With r2SCAN+rVV10, we obtain for C9H8O4S (P-1) a shortest H–O bond length of 1.01 Å, a shortest C–H bond length of 1.08 Å, a shortest C–O bond length of 1.23 Å, a first-neighbor distance r(C–C) of 1.38 Å and a shortest C–S bond length of 1.76 Å.

With DFT (r2SCAN), we obtain for ZrCo5P2 (Immm) a shortest Co–P bond length of 2.13 Å and a shortest Zr–P bond length of 2.77 Å.

Calculations on Li3Mn2NpSe6 (C2/m) with DFT (r2SCAN) yield a shortest Mn–Se bond length of 2.67 Å, a shortest Li–Se bond length of 2.69 Å and a shortest Np–Se bond length of 2.81 Å.

Calculations on MgZr2Ta (Pmmm) with DFT (r2SCAN) yield a shortest Zr–Ta bond length of 2.98 Å and a shortest Mg–Zr bond length of 3.12 Å.

With DFT (r2SCAN), we obtain for Sc2RhGe3 (Cm) a shortest Rh–Ge bond length of 2.39 Å, a shortest Sc–Rh bond length of 2.81 Å and a shortest Sc–Ge bond length of 2.83 Å.

With DFT (r2SCAN), we obtain for La2Pd3Zn2 (C2/m) a shortest Pd–Zn bond length of 2.59 Å and a shortest La–Pd bond length of 3.04 Å.

With DFT (r2SCAN), we obtain for Sr2Pt3 (Immm) a first-neighbor distance r(Pt–Pt) of 2.68 Å and a shortest Sr–Pt bond length of 3.11 Å.

Calculations on Ca3TeS2 (P-3m1) with r2SCAN+rVV10 yield a shortest Ca–S bond length of 2.88 Å and a shortest Ca–Te bond length of 3.09 Å.

With DFT (r2SCAN), we obtain for Rh2AuAl (P4/mmm) a shortest Rh–Al bond length of 2.53 Å and a shortest Rh–Au bond length of 2.84 Å.

With r2SCAN+rVV10, we obtain for C22H18N4O6 (P-1) a shortest H–O bond length of 1.03 Å, a shortest H–N bond length of 1.06 Å, a shortest C–H bond length of 1.08 Å, a shortest C–O bond length of 1.25 Å, a shortest C–N bond length of 1.29 Å and a first-neighbor distance r(C–C) of 1.37 Å.

Calculations on Y6SbTe2Se3 (C2/m) with r2SCAN+rVV10 yield a shortest Y–Se bond length of 2.84 Å, a shortest Y–Sb bond length of 3.04 Å and a shortest Y–Te bond length of 3.11 Å.

Calculations on Ra2BiFeO6 (Fm-3m) with r2SCAN+U yield a shortest Fe–O bond length of 2.05 Å, a shortest Bi–O bond length of 2.14 Å and a shortest Ra–O bond length of 2.96 Å.

With r2SCAN+rVV10, we obtain for RbMgScCl6 (P-31c) a shortest Sc–Cl bond length of 2.49 Å, a shortest Mg–Cl bond length of 2.50 Å and a shortest Rb–Cl bond length of 3.24 Å.

Calculations on K2HfS3 (Cmcm) with r2SCAN+rVV10 yield a shortest Hf–S bond length of 2.32 Å and a shortest K–S bond length of 3.16 Å.

With DFT (r2SCAN), we obtain for CrCmPoO6 (P-31c) a shortest Cr–O bond length of 1.95 Å, a shortest Po–O bond length of 2.09 Å and a closest curium–oxygen separation of 2.38 Å.

With DFT (r2SCAN), we obtain for Nb13Au3 (Pmmm) a first-neighbor distance r(Nb–Nb) of 2.55 Å and a shortest Nb–Au bond length of 2.91 Å.

With DFT (r2SCAN), we obtain for Mg13In3 (Amm2) a shortest Mg–In bond length of 3.11 Å and a first-neighbor distance r(Mg–Mg) of 3.14 Å.

With r2SCAN+rVV10, we obtain for MgHgNpI6 (P312) a shortest Mg–I bond length of 2.93 Å, a shortest Np–I bond length of 3.01 Å and a shortest Hg–I bond length of 3.57 Å.

With r2SCAN+U, we obtain for NaUI6 (C2) a shortest U–I bond length of 2.93 Å and a shortest Na–I bond length of 3.16 Å.

With DFT (r2SCAN), we obtain for Sc7Ir2Se2 (Imm2) a shortest Sc–Ir bond length of 2.62 Å and a shortest Sc–Se bond length of 2.75 Å.

Calculations on Ca2P2O7 (P21/c) with DFT (r2SCAN) yield a shortest P–O bond length of 1.51 Å and a shortest Ca–O bond length of 2.25 Å.

With DFT (r2SCAN), we obtain for LiLuOSe (P4/nmm) a shortest Lu–O bond length of 2.19 Å and a shortest Li–Se bond length of 2.51 Å.

Calculations on Fe2CrCl8 (Cm) with r2SCAN+U+rVV10 yield a shortest Fe–Cl bond length of 2.14 Å and a shortest Cr–Cl bond length of 2.31 Å.

Calculations on Sr2PbCl6 (P42/mnm) with r2SCAN+rVV10 yield a shortest Sr–Cl bond length of 2.87 Å and a shortest Pb–Cl bond length of 2.88 Å.

With DFT (r2SCAN), we obtain for ordered ScMg1.5Zn0.5Au (P-4m2) a shortest Sc–Au bond length of 2.84 Å, a shortest Sc–Zn bond length of 2.84 Å, a shortest Mg–Au bond length of 2.86 Å and a first-neighbor distance r(Mg–Mg) of 2.92 Å.

Calculations on Zr5Hg3 (P4/mmm) with DFT (r2SCAN) yield a shortest Zr–Hg bond length of 3.07 Å.

With r2SCAN+U, we obtain for Ra2CuPoO6 (I4/mmm) a shortest Cu–O bond length of 2.00 Å, a shortest Po–O bond length of 2.02 Å and a shortest Ra–O bond length of 2.90 Å.

With DFT (r2SCAN), we obtain for cubic perovskite BaNpO3 a shortest Np–O bond length of 2.22 Å and a shortest Ba–O bond length of 3.14 Å.

Calculations on Y4CSe3 (Cmmm) with DFT (r2SCAN) yield a shortest Y–C bond length of 2.51 Å and a shortest Y–Se bond length of 2.82 Å.

Calculations on ScZrCo (Cmc21) with DFT (r2SCAN) yield a shortest Zr–Co bond length of 2.61 Å and a shortest Sc–Co bond length of 2.66 Å.

Calculations on Sr2ZnSi2 (C2/m) with DFT (r2SCAN) yield a first-neighbor distance r(Si–Si) of 2.37 Å, a shortest Zn–Si bond length of 2.50 Å and a shortest Sr–Si bond length of 3.16 Å.

With r2SCAN+rVV10, we obtain for Bi2Se (P-3m1) a shortest Bi–Se bond length of 2.94 Å and a first-neighbor distance r(Bi–Bi) of 3.04 Å.